Ba-Au compound BaAu5 [P6/mmm, No. 191] by r2SCAN => modulus of rigidity 17 GPa, Young's modulus E 48 GPa
strontium beryllium tin oxide SrBe4SnO7 [P63mc, No. 186], neutral oxygen monovacancy by r2SCAN+rVV10 => vacancy-induced Δμ_tot 0.00 μ_B